Simulation summary

Task: estimate the SevenNet-l3i5 (machine-learned potential) result for the (11-20) facet of ordered InP0.5Sb0.5 (space group R-3m) (slab thickness = 6.0 Å).
Answer: E_surf 0.4 J/m^2

Task: estimate the DFT-LDA result for the (110) facet of chromium tetraboride (space group Immm) (slab thickness = 9.6 Å) (remark: doubtful).
Answer: average nearest-neighbour interatomic distance 1.761 Å, z_max − z_min of the slab's atomic positions 7.930 Å and smallest interatomic separation 1.628 Å